DFT results

Task: estimate the r2SCAN+U+rVV10 result for Cu2Ti5O12 (P21/c).
Answer: calculated least direct gap 2.01 eV